DFT results

DFT (r2SCAN) predicts that Co₈Au (space group I4/mmm) has a volume of 12 A^3/atom.